TaPtCuAl (#216) / GGA-PBEsol / elastic constant C44: 74.20 GPa / Poisson's ratio (Hill average): 0.415
In2Ga2AlSb5 (#160) / PET-OMAD-S (machine-learned potential) / elastic constant C44: 20.16 GPa / Poisson's ratio (Hill average): 0.274 / Vickers hardness (empirical estimate): 3.478 GPa / longitudinal speed of sound in a polycrystal: 3.712 km/s / transverse speed of sound in a polycrystal: 2.070 km/s / elastic Debye temperature: 218.3 K
Mn3Co4Zn (#166) / MACE-MPA-0 (machine-learned potential) / elastic constant C44: 76.39 GPa / Poisson's ratio (Hill average): 0.272 / longitudinal speed of sound in a polycrystal: 5.873 km/s / transverse speed of sound in a polycrystal: 3.285 km/s / elastic Debye temperature: 477.9 K
LiNaGa2S4 (#82) / PET-OMat-S (machine-learned potential) / elastic constant C44: 26.78 GPa / highest zone-centre vibration of the computed cell: 341.9 cm⁻¹ / Poisson's ratio (Hill average): 0.319 / longitudinal speed of sound in a polycrystal: 4.709 km/s / transverse speed of sound in a polycrystal: 2.429 km/s / elastic Debye temperature: 287.7 K
ZrTi2Pt3Si3 (P3m1) / PET-OMat-S (machine-learned potential) / elastic constant C44: 62.90 GPa / Poisson's ratio (Hill average): 0.309 / longitudinal speed of sound in a polycrystal: 5.293 km/s / transverse speed of sound in a polycrystal: 2.781 km/s / elastic Debye temperature: 354.8 K
Ba2Mg3In (#166) / SevenNet-0 (machine-learned potential) / elastic constant C44: 11.36 GPa / Poisson's ratio (Hill average): 0.294 / longitudinal speed of sound in a polycrystal: 3.155 km/s / transverse speed of sound in a polycrystal: 1.706 km/s / elastic Debye temperature: 176.6 K
ZrHfN2 (#187) / PET-OMAD-S (machine-learned potential) / elastic constant C44: 140.1 GPa / Poisson's ratio (Hill average): 0.239 / longitudinal speed of sound in a polycrystal: 6.369 km/s / transverse speed of sound in a polycrystal: 3.731 km/s / elastic Debye temperature: 545.1 K
Sr2ZnS2F2 (#115) / SevenNet-l3i5 (machine-learned potential) / elastic constant C44: 33.32 GPa / Poisson's ratio (Hill average): 0.280 / longitudinal speed of sound in a polycrystal: 4.955 km/s / transverse speed of sound in a polycrystal: 2.740 km/s / elastic Debye temperature: 337.2 K
BaYCa2Pt (P4/mmm) / PET-OMat-S (machine-learned potential) / elastic constant C44: 14.42 GPa / Poisson's ratio (Hill average): 0.289 / longitudinal speed of sound in a polycrystal: 3.388 km/s / transverse speed of sound in a polycrystal: 1.845 km/s / elastic Debye temperature: 183.3 K
RbSnInBr6 (P312) / GGA-PBEsol / elastic constant C44: 4.95 GPa / highest zone-centre vibration of the computed cell: 177.6 cm⁻¹ / Poisson's ratio (Hill average): 0.368 / longitudinal speed of sound in a polycrystal: 1.986 km/s / transverse speed of sound in a polycrystal: 0.907 km/s / elastic Debye temperature: 90.28 K
CaYPS (#160) / PET-OMat-S (machine-learned potential) / elastic constant C44: 48.83 GPa / Poisson's ratio (Hill average): 0.223 / longitudinal speed of sound in a polycrystal: 6.065 km/s / transverse speed of sound in a polycrystal: 3.620 km/s / elastic Debye temperature: 416.9 K
Zn2Si (#225) / HSE / elastic constant C44: 42.21 GPa / Poisson's ratio (Hill average): 0.306 / longitudinal speed of sound in a polycrystal: 4.869 km/s / transverse speed of sound in a polycrystal: 2.575 km/s / elastic Debye temperature: 332.0 K